{"formula": "an extra Bi atom in amorphous La2O3", "case": "charge -1, mean over cells' lowest sites", "xc": "r²SCAN", "remark": "a learned potential made the glass", "electrons lost by Bi according to Bader charge analysis [e]": -0.53, "net magnetic moment (spin) [μ_B]": 0.0}
{"formula": "AlIn3As4", "sg": "P-43m, cubic", "case": "Se_As, atomically ordered alloy", "xc": "HSE06 + a hydrogenic model with r²SCAN's band mass", "remark": "spin-orbit coupling matters here, and is left out; this method missed its lab check", "(+1/0) defect level above the top of the valence band [eV]": 1.04, "(+1/0) defect level below the bottom of the conduction band [eV]": 0.00}
{"formula": "anti-aligned MgBr2-on-GaSe bilayer in the AbbA BaC registry", "case": "sites labeled bottom to top, uppercase for anions and lowercase for cations, strained to the same lattice parameter", "xc": "optB86b-vdW", "remark": "not checked against measurements", "electrostatic potential jump from the vacuum below to the vacuum above [mV]": 105.1, "frequency of the shearing vibration between rigid layers [cm^-1]": 13.1, "interlayer breathing mode of rigid layers [cm^-1]": 28.2}
{"formula": "In-Ga-Zn oxide (amorphous, 2:1:3 metal atomic ratio)", "case": "O atom (bonded to 1 In and 2 Zn; to 1 In and 3 Zn without the defect; 3.09 Å from the defect) at an O vacancy holding two H (charge 0; as two H on metals; the missing O was bonded to 2 In and 2 Zn; nearest metals In at 2.2 Å, In at 2.2 Å, Zn at 2.4 Å, Zn at 3.1 Å and Zn at 3.1 Å)", "xc": "LAK on r²SCAN geometries", "remark": "such values missed their lab check; a learned potential made the glass", "¹⁷O quadrupolar coupling constant C_Q [MHz]": 4.76}
{"formula": "zinc-blende GaAs", "sg": "F-43m", "case": "Si on As's site next to a vacancy of As, net spin 1 μB at charge +1 and 0 μB at charge 0", "xc": "HISS", "remark": "one charge is never the lowest (negative U); one vibration describes it poorly; from an extrapolated curve; such barriers missed their lab check, and real ones can be far lower", "Marcus activation energy for hole capture by the defect in charge state 0 [eV]": 0.04}
{"formula": "reaction N2H4* → 2 NH2* on Ru(10-15) precovered with 1.8 PhEt per nm²", "case": "1.69 nm² cell, PhEt: ethylbenzene", "xc": "harmonic transition-state theory on r²SCAN+rVV10//rev-vdW-DF2", "remark": "the same calculation in rev-vdW-DF2 missed its lab check on clean surfaces' barriers; any barrier to entering the layer is left out", "log10(reaction probability per collision from the gas) at 300 °C, site blocking by the layer ignored": 0.0}
{"formula": "hydroxylated monoclinic ZrO2(-111) surface (4.5 bridging OH/nm²)", "case": "surface Zr atom (bonded to 6 O; 1.4 Å below the adsorbate-free surface's top heavy atom) beside intact adsorbed NH3, surface concentration Γ = 0.75 nm⁻²", "xc": "PBEsol ΔSCF on r²SCAN+rVV10 geometries", "remark": "its lab check passed, but had no case like this; a bond of the surface opens; less sure for a transition metal in a compound", "Zr 3d5/2 relative binding energy (substrate line set to zero) [eV]": 0.34}
{"formula": "Au adatom on Rh(100)", "xc": "RPBE", "remark": "the same calculation in r2SCAN+rVV10 missed its lab check on metal adatoms", "Ead, free-atom reference (negative for exothermic adsorption) [eV]": -2.812}
{"formula": "reaction Si2H6* → SiH3SiH2* + H* on Si-terminated Mo3Si(110) precovered with 3.0 CO per nm²", "case": "lateral cell area: 1.35 nm²", "xc": "optB88-vdW//rev-vdW-DF2", "remark": "the same calculation in rev-vdW-DF2 missed its lab check on clean surfaces' barriers; the saddle has no imaginary mode on a rigid slab", "transition-state energy referenced to the vapor-phase reactant [eV]": -1.38, "difference in gas-referenced transition-state energy between the covered and clean surfaces (covered − clean) [eV]": -0.12}
{"formula": "antipolar Pbca phase of HfO2 with Y and V substituted on 6.25% and 6.25% of the cation sites, respectively", "case": "zero pressure, one Hf28Y2V2O64 SQS", "xc": "r²SCAN+rVV10", "ECN of Y": 6.8, "mean interatomic distance from Y to its bonded neighbors [Å]": 2.258, "ECN of Hf": 6.8, "mean interatomic distance from Hf to its bonded neighbors [Å]": 2.130, "ECN of V": 5.9, "mean interatomic distance from V to its bonded neighbors [Å]": 1.945}
{"formula": "W2C", "sg": "P-31m", "case": "Pt on C's site, the lowest of the inequivalent sites, rich limits set by the pure elements or spontaneous vacancies, ignoring other compounds", "xc": "RPBE on r²SCAN geometries", "remark": "not checked against measurements", "Pt impurity formation energy in the W-rich limit, referenced to bulk Pt [eV]": 4.56, "Pt impurity formation energy in the C-rich limit, referenced to bulk Pt [eV]": 4.66}
{"formula": "adsorbed indium cluster of 2 atoms on single-layer MoTe2", "case": "lowest-energy structure found, unreacted with the surface", "xc": "rev-vdW-DF2", "remark": "the same calculation in r2SCAN+rVV10 missed its lab check", "binding energy per atom relative to isolated adatoms (positive = bound) [eV]": 0.17, "adatom detachment energy (one atom, final state an isolated adatom) [eV]": 0.34, "cluster binding energy per atom with respect to atoms in vacuum (> 0 if bound) [eV]": 1.35}
{"formula": "HfZrO4 (HZO)", "sg": "Cmmm, orthorhombic", "case": "Ag_i", "xc": "r²SCAN with HSE06 band edges", "remark": "a lower state may be missing; the carriers may be the host's own", "zero-phonon line (ZPL) for electron capture at q = +2 [eV]": 3.67, "E_rel (e⁻ capture at q = +2) [eV]": 1.06, "avg. phonon energy (e⁻ capture at q = +2) [meV]": 59, "classical barrier for electron capture by multiphonon emission at a center of charge +2 [eV]": 1.61, "photoluminescence linewidth at room temperature for recombination of a conduction-band electron with the defect in charge state +2 [eV]": 0.65}
{"formula": "aqueous H2O2 with NH3 oxidizing the Si-Si bond of the Si native-oxide model cluster SiH(OSiH3)2-SiH3", "case": "stepwise oxidation mechanism, with 3 additional explicit waters, etchant as a preformed complex at 1 M", "xc": "LC-ωPBE-D3(BJ)/SMD//B3LYP-D4", "remark": "this method missed its lab check; the change with temperature is unreliable; rough, as its top isn't a saddle", "log10 of the reaction rate per bond in 1/s from the Eyring equation at 80 °C with the preassociated etchant complex at 1 M": -0.1}
{"formula": "amorphous In-Ga-Zn oxide (In:Ga:Zn = 1:3:2)", "case": "Zn atom (bonded to 4 O at 1.99 to 2.14 Å), defect-free, quenched sample 8", "xc": "HSE06 on r²SCAN geometries", "remark": "such values missed their lab check; a learned potential made the glass", "zinc-67 quadrupolar coupling C_Q [MHz]": 14.7}
{"formula": "reaction Cu(CF2C(O)CHC(CF3)O)(cod)* → Cu(CF2C(O)CHC(CF3)O)* + cod* on Al/Cu-terminated η2-CuAl(001) (axes b < c < a)", "case": "cod: 1,5-cyclooctadiene", "xc": "r²SCAN+rVV10//rev-vdW-DF2", "remark": "the same calculation in rev-vdW-DF2 missed its lab check; only an estimate, as no saddle converged", "barrier height from the adsorbed reactant to the transition state [eV]": 0.93}